We ran MACE-MPA-0 (machine-learned potential) on La₂ScInO₆ (P2₁/c) ((001)-plane biaxial strain: +2.4%, cell clamped out of plane) and found that its E(ε) − E(0) is 16.68 meV atom⁻¹ and its average in-plane stress (σ_xx + σ_yy)/2 (tensile > 0) is 7.502 GPa.
We ran PBEsol on Ti3SiO8 (P2/m) (-2.4% biaxial strain in the (001) plane) and found that its mean atomic volume is 9.5 Å³/atom.
We ran PET-MAD-S 1.6 (machine-learned potential) on CuSn4 (Ccce) (+1.5% biaxial strain in the (010) plane) (remark: doubtful) and found that its E(ε) − E(0) is 3.790 meV atom⁻¹ and its average in-plane stress (σ_xx + σ_yy)/2 (tensile > 0) is 1.575 GPa.
We ran PBE on a sheet of ordered Sb₂S₁.₅Te₁.₅ (remark: doubtful: so small a gap may close between the k-points) and found that its computed band-gap energy is 0.02 eV.